{"compound": "H-covered Si(001)-2×1", "system": "reaction Ga(CH3)3(g) + H* → Ga(CH3)2* + CH4(g) (exchange with a surface group; the two bonds swap partners) at a surface Si atom, 2.36 nm² cell", "method": "r2SCAN+rVV10", "remark": "its k-points omit Γ, so the gap may be too wide", "highest occupied level of the slab (before the step, relative to vacuum) [eV]": -5.38, "lowest unoccupied level of the slab (before the step, relative to vacuum) [eV]": -3.40, "highest occupied level of the slab (after the step, with any gaseous product gone, relative to vacuum) [eV]": -5.24}
{"compound": "layered hexagonal Al0.83Sc0.17N alloyed with Gd (16.7% of the cation sublattice), flat layers imposed", "system": "fully relaxed, single Al32Sc8Gd8N48 SQS", "method": "HSE06 on r2SCAN+rVV10 geometries", "remark": "not checked against measurements", "energy relative to the wurtzite phase [meV per formula unit]": 171.0}
{"compound": "MoSi2", "space_group": "I4/mmm", "system": "Pd substituting for Mo", "method": "DFT (PBEsol)", "remark": "not checked against measurements", "formation energy relative to that of Pd's most stable site (extreme Mo-rich limit, where a native defect costs no energy) [eV]": 3.64, "formation energy relative to that of Pd's most stable site (extreme Si-rich limit, where a native defect costs no energy) [eV]": 0.00, "formation energy relative to that of Pd's most stable site (chemical potentials midway between their two extremes) [eV]": 0.00}
{"compound": "AlN(0001) with 75% OH and 25% H2O on the top-layer Al sites", "system": "Cl atom (bonded to Hf; accepting 3 H bonds from O; one of 4 alike) of intact adsorbed HfCl4, adsorbed at an areal density of 1.00/nm²", "method": "PBEsol ΔSCF on r2SCAN+rVV10 geometries", "remark": "not checked against measurements; the slab has an unscreened polarization field; the surface is metastable, as it has a lower form; at best metastable, as a reacted form is lower; a bond of the surface opens", "core-level Cl 2p3/2 binding-energy shift (relative to Cl bonded to Hf in gaseous HfCl4) [eV]": -3.52}
{"compound": "cubic In2O3", "system": "complex formed by Ti substituting for In and an O interstitial, charge 0, spin 1/2, on the In site with 6 O at a mean 2.19 Å, about C1 symmetry, nucleus: In with 6 O at 2.13 to 2.25 Å, 3.03 Å from the atom with the most spin", "method": "DD-PBE0 on HSE06 geometries", "remark": "this charge is never the stable one; the isotropic part lacks core polarization", "isotropic ¹¹⁵In hyperfine coupling a [MHz]": -44.6, "axial ¹¹⁵In hyperfine coupling b (A∥ = a + 2b) [MHz]": -1.40}
{"compound": "HfZrO4", "space_group": "Pc", "system": "complex formed by a missing O atom and H in an interstitial position, ordered alloy, lowest-energy configuration for each charge state", "method": "DFT (r2SCAN)", "remark": "not checked against measurements", "relaxation volume (charge -2, Fermi level at the valence band top) [Å³]": 2.3, "relaxation volume (charge -2, Fermi level at the conduction band bottom) [Å³]": -1.9}
{"compound": "aqueous conversion of [Ni(S2O3)(H2O)5] (octahedral, triplet, ligand bound by 1 S) to [Ni(S2O3)(H2O)4] (octahedral, triplet, ligand bound by 1 S and 1 sulfuryl O)", "system": "balanced by liquid water; ligand, in any protonation state: thiosulfate", "method": "PBE0-D3(BJ)/SMD//B3LYP-D4 with no outer waters", "remark": "not checked against measurements", "standard Gibbs energy change at 25 °C [kJ/mol]": 4.2}
{"compound": "SrMgPt", "space_group": "Pnma", "system": "r2SCAN structure, axes b < a < c", "method": "r2SCAN+SOC", "mean Fermi velocity [×10⁵ m/s]": 6.10}
{"compound": "amorphous In-Ga-Zn oxide (In:Ga:Zn = 5:1:6)", "system": "Zn atom (bonded to 4 O; 2.40 Å from the defect) at interstitial H (charge -1; as a hydroxyl; nearest metals Zn at 2.4 Å, In at 2.6 Å, In at 2.8 Å, In at 2.9 Å and In at 3.1 Å)", "method": "HSE06 on r2SCAN geometries", "remark": "such values missed their lab check; a learned potential made the glass; metals trap two of the electrons, and in HSE06 such forms are almost never as stable as charge +1; includes a lasting rearrangement of the glass", "quadrupole coupling C_Q of ⁶⁷Zn [MHz]": -19.8}
{"compound": "low-density a-InGaZnO4 model with ρ = 5.24 g·cm⁻³", "system": "H atom (neighbours Zn at 1.79 Å (which has 3 O), In at 1.94 Å (5 O); nearest O at 2.73 and 2.86 Å) at an O vacancy holding one H (charge +1; as H on metal; the missing O was bonded to 1 In, 1 Ga and 1 Zn; nearest metals Zn at 1.8 Å, In at 2.0 Å, Ga at 2.8 Å, Zn at 3.0 Å and Zn at 3.3 Å)", "method": "LAK on r2SCAN geometries", "remark": "such values missed their lab check, which had only other elements; a learned potential made the glass; the structure isn't a minimum in HSE06", "quadrupole coupling C_Q of ²H [MHz]": 0.057, "field-gradient asymmetry η": 0.11}
{"compound": "WO2(C3H2O4)(OH)2²⁻ (aq)", "system": "distorted octahedral, singlet, ligand bound by 2 carboxyl O; ligand, in any protonation state: malonate", "method": "B3LYP-D4/C-PCM with no outer waters", "highest harmonic wavenumber [cm-1]": 3809}
{"compound": "(Y,Nb)-codoped HfO2 in the non-polar Pbcn phase, with Y on 6.25% and Nb on 6.25% of cation sites", "system": "fully relaxed, single Hf28Y2Nb2O64 SQS", "method": "r2SCAN+rVV10", "volume per cation site [Å³]": 36.61}
{"compound": "GaAs", "space_group": "F-43m", "system": "Mn on Ga's site at the As core of the 90° Shockley partial, Burgers vector 1/6⟨112⟩, line along ⟨110⟩, glide plane (111), core structure: glide set, with the double-period reconstruction, one defect per 16.0 Å of line", "method": "dielectric-dependent r2SCAN hybrid on r2SCAN geometries", "remark": "the same calculation in r2SCAN missed its lab check in Si; includes the potential of a charged line, which depends on the cell", "binding energy to the dislocation (positive if they attract, charge -1) [eV]": 0.76}
{"compound": "Cu", "space_group": "Fm-3m", "system": "free-standing 0.62 nm thick (111) film, 3 atomic layers, with 9 H atoms/nm² adsorbed in an ordered layer on the top face, 300 K, current along [1-21]", "method": "PBEsol on rescaled r2SCAN geometries", "remark": "not checked against measurements", "ballistic conductance per width [G₀/nm]": 6.05, "ballistic conductance per cross-sectional area [×10¹⁵ S/m²]": 0.760, "ratio to the bulk's ballistic conductance per area": 0.668, "ratio to the bulk's conductivity (at the same constant relaxation time)": 0.491, "ratio to the clean film's ballistic conductance (along the same crystal direction)": 0.631}
{"compound": "α-cristobalite-type SiO2(101) with 4.9 CH3/nm² attached to surface silicon atoms", "system": "surface C atom (bonded to 3 H, and to Cl of the adsorbate; 1.5 Å above the adsorbate-free surface's top heavy atom) beside reacted Cl2 (split into CH3Cl (with CH3 from the slab, with no bond to the surface) and Cl (on Si)), adsorbed at an areal density of 0.61/nm²", "method": "HSE06 ΔSCF on r2SCAN+rVV10 geometries", "remark": "its lab check passed, but had no case like this; other products may be lower", "core-level C 1s binding energy (from the vacuum level of the adsorbate-free surface, calibrated to one measured line) [eV]": 291.20}
{"compound": "initially bare NiAl(110), after adsorbing 26.0 H per nm²", "system": "removal of one surface atom as AlH3(g), 0.92 nm² cell", "method": "RPBE//r2SCAN+rVV10", "remark": "not checked against measurements; a rebuilt layer, which a real surface needn't reach; an upper bound", "removal energy (at the easiest site found, with any ligands taken from the surface) [eV]": 0.66}
{"compound": "gas-phase dissociative ionization e⁻ + SnEt2Cl → SnEtCl + C2H5⁺ + 2 e⁻", "method": "B2GP-PLYP-D3(BJ)//ωB97X-D3(BJ)", "remark": "not checked against measurements", "thermochemical threshold energy at 0 K [eV]": 9.27}
{"compound": "O solute at the Σ9(221)[1-10] STGB in fcc Rh", "system": "preferred segregation site, areal solute density 1/0.87 nm⁻²", "method": "DFT (r2SCAN)", "shortest O-Rh distance from the solute [Å]": 2.04, "Bader charge of the O solute [e]": -0.88, "Voronoi volume of the O solute [Å³]": 11.0}
{"compound": "aqueous-phase reaction between H2O2 and SiH2(SiH3)2 forming SiH(OOH)(SiH3)2 and H2", "system": "1 molar in pure water, molecules treated as undissociated, explicit solvent omitted", "method": "LC-ωPBE-D3(BJ)/SMD//B3LYP-D4", "remark": "checked against only a few measurements", "Gibbs energy of reaction at 25 °C [kJ/mol]": -19.9}
{"compound": "gaseous AsMe2", "system": "name: dimethylarsenic", "method": "r2SCAN-D4//ωB97X-D3(BJ)", "adiabatic ionization energy [eV]": 7.95}
{"compound": "La-doped, O-deficient Pca2_1 Hf0.5Zr0.5O2 with La on 6.25% of cation sites and O vacancies on 1.56% (charge-compensating) plus 3.12% (uncompensated) of the O sites", "system": "fully relaxed, single Hf15Zr15La2O61 SQS", "method": "DFT (PBEsol)", "remark": "not checked against measurements; the gap is narrow, which makes responses unsure", "mean static permittivity (at fixed strain)": 26.2, "mean optical permittivity": 6.51, "static permittivity along the long axis a (at fixed strain)": 23.1, "static permittivity along b (at fixed strain)": 28.6, "static permittivity along the polar axis c (at fixed strain)": 26.9}
{"compound": "the reaction (EtCp)* → cyclo[C(CHCH3)CHCHCHCH]* + H* on Al/Co-terminated CoAl(110)", "method": "RPBE//rev-vdW-DF2", "activation barrier from the adsorbed reactant [eV]": 0.49}
{"compound": "gas-phase dissociative electron attachment e⁻ + PhNMe2 → Ph⁻ + NMe2", "system": "parent molecule: N,N-dimethylaniline", "method": "ωB97M-V//ωB97X-D3(BJ)", "remark": "not checked against measurements", "thermochemical threshold energy at 0 K [eV]": 2.88}
{"compound": "the reaction Mo(acac)2* → Mo(acac)* + acac* on Mo(321)", "system": "acac: acetylacetonate", "method": "optB88-vdW//rev-vdW-DF2", "remark": "the same calculation in rev-vdW-DF2 missed its lab check; an earlier saddle may be higher", "activation barrier from the adsorbed reactant [eV]": 0.21}